Simulation summary

crystal  space group  functional  remark  E_form [eV per atom]
Sc6Ge2PTe3  C2/m  hybrid DFT (HSE06)  doubtful: it includes the strain energy of another functional's geometry  -1.33
BeAg2SiSe4  I-4  hybrid DFT (HSE06)  -  -0.52
VNi  P4/nmm  PET-OMat-S (machine-learned potential)  -  -0.17
Hf3Zr5C4S2O2  Pm  vdW-DF2  doubtful: it includes the strain energy of another functional's geometry  -1.63